{"compound": "rutile SnO2", "system": "fluorine–indium defect pair (F(O)–In(Sn)), charge +1, spin 1/2, about Cs symmetry, nucleus: Sn with 6 O at 2.04 to 2.09 Å, 4.79 Å from the atom with the most spin, mean of 2 alike", "method": "DD-PBE0 on HSE06 geometries", "remark": "the isotropic part lacks core polarization", "isotropic component of the tin-119 hyperfine tensor [MHz]": 16.6, "¹¹⁹Sn dipolar hyperfine coupling T (A∥ = a_iso + 2T) [MHz]": -0.91}